Ta2VO6 [P42/mnm], Re substituting for Ta, 1 in 8
functional: DFT-PBEsol
remark: not the ground state; doubtful
calculated energy of the lowest unoccupied state relative to the highest occupied state: 0.000 eV